DFT results

1. α-Al2O3 (space group R-3c), La on Al's site next to Zn on Al's site, charge 0, spin 1/2, about C1 symmetry, nucleus: O with 4 Al at 1.85 to 1.98 Å, 2.54 Å from the atom with the most spin: PBEsol on HSE06 geometries ¹⁷O isotropic hyperfine coupling constant -3.47 MHz, A_dip(¹⁷O) (A∥ = A_iso + 2A_dip) -7.66 MHz, ¹⁷O quadrupole coupling constant 1.89 MHz, site spin magnetisation (Voronoi-cell integration) 0.046 electrons
2. HfO2 (space group Pca2_1), Ta(Hf)-N(O) complex, charge +1, spin 1/2, on the O site with 3 Hf at a mean 2.10 Å, about C1 symmetry, nucleus: O with 3 Hf at 2.03 to 2.16 Å, 2.68 Å from the atom with the most spin: r2SCAN on HSE06 geometries (remark: the electron may be partly the host's own; in a test radical the isotropic part was over 25% off the all-electron value) ¹⁷O isotropic hyperfine coupling constant -13.8 MHz, A_dip(¹⁷O) (A∥ = A_iso + 2A_dip) -7.13 MHz